DFT results

gold in place of an tungsten atom in amorphous W₆₄B₂₀N₁₆ (sample mean, one value per site) was studied in RPBE on r²SCAN geometries (remark: not checked against measurements; a learned potential made the glass; only 2 sites gave a value; sites were chosen for an easy hop of the host's atom), where its binding energy to a neighbouring W vacancy (positive if they attract) equals 0.69 eV, its barrier to hop into a neighbouring W vacancy equals 0.30 eV and its activation energy of the vacancy hop relative to W's own (barrier difference less binding) equals -1.05 eV. Within RPBE on r²SCAN geometries, gallium in place of an tungsten atom in amorphous W₄N (sample mean, one value per site) (remark: not checked against measurements; a learned potential made the glass; sites were chosen for an easy hop of the host's atom) is found to have a binding energy to a neighbouring W vacancy (positive if they attract) of 0.27 eV. germanium in place of an tungsten atom in amorphous W₂C (sample mean, one value per site) was studied in PBEsol on r²SCAN geometries (remark: not checked against measurements; a learned potential made the glass; some hops differ from the host atom's; only 2 sites gave a value; sites were chosen for an easy hop of the host's atom), where its binding energy to a neighbouring W vacancy (positive if they attract) equals -0.52 eV and its activation energy of the vacancy hop relative to W's own (barrier difference less binding) equals -0.05 eV.